{"compound": "amorphous InGaZnO4 with 6.9 OH per nm²", "system": "reaction O-AlEt2* + H2O → O-AlEt(OH)* + C2H6 (co-reactant's ligand exchange; following O-H* + AlEt3 → O-AlEt2* + C2H6; the grafted Al is bonded to one O and one OH of the surface), 1.16 nm² cell", "method": "transition-state theory on rev-vdW-DF2//r2SCAN+rVV10", "remark": "r2SCAN+rVV10 missed its lab check on barriers; one patch of a glass that a learned potential made; the reference surface relaxed to a lower form", "log10 of the rate constant of crossing the barrier in s⁻¹ (from the adsorbed state, 300 °C)": 6.8, "log10 of the rate constant of crossing the barrier in s⁻¹ (from the adsorbed state, 400 °C)": 7.6}
{"compound": "Si–Ge bond oxidation by H2O2 in aqueous solution for the Si(OSiH3)2(GeH3)-GeH3 cluster model of SiGe beneath its native oxide", "system": "3 further explicit waters, etchant at 1 mol/L, multistep oxidation", "method": "ωB97M-V/C-PCM//B3LYP-D4", "remark": "this method missed its lab check; the change with temperature is unreliable; ωB97M-V's barriers for Ge and SiGe are far above those from measured etch rates", "log10 of the Eyring rate per bond in s⁻¹ (80 °C, 1 mol/L of etchant)": -5.5}